Formula, Case, Method, Remark, sum of the two in-plane components of the infrared intensity per cell [km/mol]
a-SiO2 terminated by OH at an areal density of 4.1 nm⁻², "band of the Si-O stretch of O bonded to Hf and Si (one mode per cell) at the reacting site before the step O-H* + O-HfCl3* → (O)2HfCl2* + HCl (earlier: HfCl4 binds at O-H and loses Cl as HCl), 1.5 nm² cell", GGA-PBEsol, "not checked against measurements; one small patch, and a learned potential made the glass; rough, from few k-points", 510